According to DFT (PBE), hexagonal close-packed aluminum has an electronic DOS in a window of about ±0.2 eV centered on the Fermi energy of 0.413 states/eV per atom, an average Fermi velocity of 15.15 10⁵ m/s, a Voigt–Reuss–Hill shear modulus of 20.20 GPa, a polycrystalline Young's modulus (Hill) of 55.61 GPa, a C$_{11}$ of 113.8 GPa and a C$_{12}$ of 59.08 GPa. When Al (Fm-3m) is measured, the Young's modulus is 70.6 GPa (99.5% purity). When Al (fcc, Fm-3m) is measured, the shear modulus is 25 GPa (298 K).